DFT results

Calculations on CoFe2Se4 (space group Cmcm) with r2SCAN yield a volume of 23.8 Å³/atom.